Calculations on C14 Laves phase YRe2 (constrained to the ZrRe2 lattice) with PBE yield an average DOS within approximately ±0.4 eV of the Fermi level of 0.728 states/eV per atom.

With r²SCAN, we obtain for tetragonal Mg14CuMnO16 (P4/mmm, no. 123) (remark: doubtful) an average DOS within approximately ±0.4 eV of the Fermi level of 0.067 states/eV per atom and a spin polarization ratio near the Fermi energy of 2.28 %.

When MnHg (Pm-3m) is measured, the ordered moment is 3.7 μB (powder, for Mn, neutron diffraction). Calculations on CsCl-type MnHg (Pm-3m, no. 221) with LDA yield an average DOS within approximately ±0.4 eV of the Fermi level of 0.644 states/eV per atom and a max. atomic spin moment ms of 3.280 μ_B.

With PBEsol, we obtain for hexagonal ordered W0.25Mo0.75C (P63/mmc, no. 194) an average DOS within approximately ±0.4 eV of the Fermi level of 0.332 states/eV per atom.

Calculations on trigonal PbTaCSn (P3m1, no. 156) with LDA yield an average DOS within approximately ±0.4 eV of the Fermi level of 0.576 states/eV per atom.

With rVV10, we obtain for orthorhombic TiMo2TaS8 (Pmm2, no. 25) an average DOS within approximately ±0.4 eV of the Fermi level of 0.514 states/eV per atom.

With r²SCAN+rVV10, we obtain for monoclinic W2NbMoGe2Si6 (Pm, no. 6) (+2% (001) biaxial strain, out-of-plane dimension fixed) an average DOS within approximately ±0.4 eV of the Fermi level of 0.224 states/eV per atom.

Calculations on orthorhombic Nb3ZrO8 (Cmmm, no. 65) with r²SCAN (remark: doubtful) yield an average DOS within approximately ±0.4 eV of the Fermi level of 0.839 states/eV per atom.

With r²SCAN+D3(BJ), we obtain for orthorhombic Ru11Rh (Amm2, no. 38) (ε_biax = -1.2% in the (010) plane) an average DOS within approximately ±0.4 eV of the Fermi level of 0.771 states/eV per atom, an elastic strain energy of 8.868 meV/atom and an average in-plane stress (tensile positive) of -9.118 GPa.

With PBE, we obtain for rhombohedral Zr2CO (R-3m, no. 166) an average DOS within approximately ±0.4 eV of the Fermi level of 0.317 states/eV per atom.

Calculations on tetragonal NbNi9Al2 (P4/mmm, no. 123) (ε_[100] = -1.5%, uniaxial) with WC (remark: doubtful) yield an average DOS within approximately ±0.4 eV of the Fermi level of 0.500 states/eV per atom.

Calculations on monoclinic ordered Hf0.25Ti0.75Si (P21/m, no. 11) with RPBE yield an average DOS within approximately ±0.4 eV of the Fermi level of 0.401 states/eV per atom.

Calculations on trigonal TaNbC (P3m1, no. 156) with PW91 yield an average DOS within approximately ±0.4 eV of the Fermi level of 0.383 states/eV per atom.

Calculations on Mn2CoNi (Pmmm) with PBE yield an average DOS within approximately ±0.4 eV of the Fermi level of 1.284 states/eV per atom and a max. atomic spin moment ms of 2.460 μ_B.

With r²SCAN+rVV10, we obtain for Mo2V2S7Te (P3m1) an average DOS within approximately ±0.4 eV of the Fermi level of 0.248 states/eV per atom, a spin polarization ratio near the Fermi energy of -34.27 % and a max. atomic spin moment ms of 0.983 μ_B.

Calculations on Ag12Sn3Sb (Pmm2) with revTPSS (remark: doubtful) yield an average DOS within approximately ±0.4 eV of the Fermi level of 0.254 states/eV per atom.

With r²SCAN, we obtain for orthorhombic Fe3AuNi8 (Pmmm, no. 47) an average DOS within approximately ±0.4 eV of the Fermi level of 0.672 states/eV per atom, a spin polarization ratio near the Fermi energy of -57.00 % and a max. atomic spin moment ms of 3.243 μ_B.

Calculations on monoclinic VNbO4 (P21/c, no. 14) (FM ordering) with PW91 yield an average DOS within approximately ±0.4 eV of the Fermi level of 0.422 states/eV per atom, a spin polarization ratio near the Fermi energy of 82.73 % and a max. atomic spin moment ms of 1.514 μ_B.

With vdW-DF, we obtain for rhombohedral TiCoRu3Si10 (R3m, no. 160) an average DOS within approximately ±0.4 eV of the Fermi level of 0.421 states/eV per atom.

With PBE+D3(BJ), we obtain for hexagonal BiVS4 (P-6m2, no. 187) (FM ordering) an average DOS within approximately ±0.4 eV of the Fermi level of 0.686 states/eV per atom, a spin polarization ratio near the Fermi energy of -9.50 % and a max. atomic spin moment ms of 0.796 μ_B.

With r²SCAN, we obtain for Co3Ni3P2As4 (Cm) (+1.6% biaxial strain in the (010) plane) an average DOS within approximately ±0.4 eV of the Fermi level of 0.435 states/eV per atom.

With r²SCAN, we obtain for orthorhombic Pb3Si5Ge8 (Pmm2, no. 25) an average DOS within approximately ±0.4 eV of the Fermi level of 0.106 states/eV per atom.

Calculations on tetragonal Nb5Ge3 (I4/mcm, no. 140) (ε_biax = -1.5% in the (110) plane) with LDA yield an average DOS within approximately ±0.4 eV of the Fermi level of 0.447 states/eV per atom.

Calculations on tetragonal Ta3WMo4N4 (P4mm, no. 99) (ε_biax = +1.5% in the (001) plane) with PBE yield an average DOS within approximately ±0.4 eV of the Fermi level of 0.333 states/eV per atom.

Calculations on monoclinic PdNi7Ge4Si4 (Pm, no. 6) (ε_biax = +2.25% in the (001) plane) with rVV10 yield an average DOS within approximately ±0.4 eV of the Fermi level of 0.352 states/eV per atom.

With rVV10, we obtain for orthorhombic iron monoselenide (Cmme, no. 67) (ε_biax = -0.75% in the (001) plane) an average DOS within approximately ±0.4 eV of the Fermi level of 0.663 states/eV per atom, a max. atomic spin moment ms of 1.773 μ_B, an elastic strain energy of 0.527 meV/atom and an average in-plane stress (tensile positive) of -0.494 GPa.

With PBE, we obtain for Si7C4Ge3 (R3m) (-2.25% biaxial strain in the (0001) plane) an average DOS within approximately ±0.4 eV of the Fermi level of 0.261 states/eV per atom, an elastic strain energy of 8.730 meV/atom and an average in-plane stress (tensile positive) of -4.476 GPa.

Calculations on Ti3C2Si MAX phase (ε_biax = +0.8% in the (0001) plane) with PBEsol yield an average DOS within approximately ±0.4 eV of the Fermi level of 0.305 states/eV per atom, an elastic strain energy of 1.875 meV/atom and an average in-plane stress (tensile positive) of 3.264 GPa.

Calculations on HfMo2N3 (P63/mmc) (+3% biaxial strain in the (11-20) plane) with r²SCAN+rVV10 yield an average DOS within approximately ±0.4 eV of the Fermi level of 0.349 states/eV per atom.

Calculations on monoclinic ZrMoSi4 (P2, no. 3) (ε_[001] = -1.6%, uniaxial) with PBE yield an average DOS within approximately ±0.4 eV of the Fermi level of 0.317 states/eV per atom, an elastic strain energy of 3.172 meV/atom and a uniaxial stress σ (positive in tension) of -4.234 GPa.

With PBEsol, we obtain for V2Nb3Ta2C7 (R3m) (-3% uniaxial strain along [0001], other dimensions held) an average DOS within approximately ±0.4 eV of the Fermi level of 0.391 states/eV per atom, an elastic strain energy of 16.31 meV/atom and a uniaxial stress σ (positive in tension) of -17.26 GPa.

Calculations on B3NAs2 (P3m1) (on the lattice of B3NP2) with PBE yield an average DOS within approximately ±0.4 eV of the Fermi level of 0.050 states/eV per atom.